At the r2SCAN level, the CuVO₃(010) surface [Cm, monoclinic] (7.8 Å thick layer) shows a largest spin moment on one atom of 0.785 μB.
At the HSE06 level, the Pd₃Ni₂(110) surface [C2/c, monoclinic] (8.2 Å thick layer) shows a theoretical band gap of 0.00 eV.